Calculations on AlBP2 (space group C2/m) (at 4 gigapascals) with rev-vdW-DF2 yield a DOS within ~0.2 eV of E_F of 0.242 states/eV per atom. Calculations on Al2GaInO6 (space group R3) (-1.5% axial strain in the [11-20] direction) with SevenNet-0+D3(BJ) (machine-learned potential) yield a cell volume per atom of 10 Å^3/atom. With rev-vdW-DF2, we obtain for In3AlB2N6 (space group Amm2) (remark: doubtful: the gap is so narrow that the bands may be crossed or inverted) a calculated lowest direct bandgap of 0.033 eV. With DFT (r2SCAN), we obtain for Al2InP3 (space group P3m1) ((0001) plane strained biaxially by -3.6%) a low-frequency dielectric constant of 10.